Calculations on MgNi₆As₃P (P6̄m2, hexagonal) with DFT-r2SCAN yield a rigidity modulus of 43.5 GPa, a Young's modulus E of 120 GPa, a Poisson's ratio (μ) of 0.38, a density of 7.41 g/cm³, a B of 160 GPa and a universal anisotropy index A^U of 0.16.

Calculations on La₃Co₂Ge₂ (lanthanum cobalt germanide) (Immm, orthorhombic) with DFT-r2SCAN yield a La 5d PDOS at EF (states/eV/La atom) of 0.66, a La 4f PDOS at EF (states/eV/La atom) of 0.070, a Co 3d PDOS at EF (states/eV/Co atom) of 0.62, a Ge 4s PDOS at EF (states/eV/Ge atom) of 0.011 and a Ge 4p PDOS at EF (states/eV/Ge atom) of 0.36.

Calculations on Sr2CrPd3As4 (P-4m2) with DFT-r2SCAN yield an average QTAIM atomic volume of Sr of 18.4 Å³, an average QTAIM atomic volume of Cr of 14.4 Å³, an average QTAIM atomic volume of Pd of 20.4 Å³ and an average QTAIM atomic volume of As of 22.3 Å³.

With DFT-r2SCAN, we obtain for LaCu2Zn3 (P6/mmm) an ε2 at 3 eV excluding the intraband (Drude) term of 8.4 and an ε2 at 5 eV excluding the intraband (Drude) term of 8.3.